First-principles data

r²SCAN gives Ba4SbTe2F in I4/mmm, #139 an incompressibility of 27 GPa. GGA-PBEsol gives Cu3AgZn in C2/c, #15 an incompressibility of 144 GPa. r²SCAN predicts that MgSc2Ni in P4/mmm, #123 has an incompressibility of 66 GPa. r²SCAN gives In2Al3N4Sb in Imm2, #44 an incompressibility of 130 GPa. PET-MAD-S 1.6+D3(BJ) (machine-learned potential) predicts that CsCdInCl6 in P312, #149 has an incompressibility of 19 GPa. GGA-PBEsol predicts that LiZn2ScO4 in I-42m, #121 has an incompressibility of 108 GPa. MACE-MPA-0 (machine-learned potential) predicts that La3Ag2NiSn3 in P-62m, #189 has an incompressibility of 62 GPa. PET-OMAD-S (machine-learned potential) gives Zr3AlS in Cmcm (remark: doubtful: it relaxed to a cell whose proportions differ from the given one's by over 8%) an incompressibility of 110 GPa. CHGNet 0.3.0 (machine-learned potential) gives K2RuF6 in P-3m1, #164 an incompressibility of 20 GPa. GGA-PBEsol predicts that CaMg5As4 in P-3m1, #164 has an incompressibility of 55 GPa. GGA-PBEsol gives K2PdS2 in Cmc2_1, #36 an incompressibility of 36 GPa. GGA-PBEsol gives CrRuIr2 in P4/mmm, #123 (using the NbRuIr2 cell parameters) an incompressibility of 206 GPa. PET-OMat-S (machine-learned potential) gives NbO2 in I4_1/amd, #141 an incompressibility of 175 GPa. Measurements on NbO2 (tetragonal, I41/a) find a bulk modulus of 235.8 GPa (298 K, adiabatic, Hill average from single-crystal constants, ultrasonic pulse). GGA-PBEsol gives Cs2NiIClBr2 in Pm an incompressibility of 10 GPa. LDA predicts that ordered MnSe0.5Te0.5 in P3m1, #156 (remark: not the ground state) has an incompressibility of 47 GPa. r²SCAN gives CuAg2Sn4 in C2/m an incompressibility of 68 GPa.